(101) face of alpha-cristobalite SiO2 carrying 4.9 hydroxyls per square nanometre as single silanols, Si atom (in C3H7Cl2Si; bonded to C and 2 Cl, and to O of the surface) of the adsorbed product of the step O-H* + Si(nPr)Cl3 → O-Si(nPr)Cl2* + HCl, θ = 0.61 nm⁻² | r²SCAN on r²SCAN+rVV10 geometries (remark: the product may have lower forms) | Bader charge on Si in the ground state: 2.94 e | Bader charge on core-ionised Si, counting the hole's positive charge: 2.41 e | increase in the adsorbate's Bader electron population with the core hole (an overestimate of the charge transfer): 0.22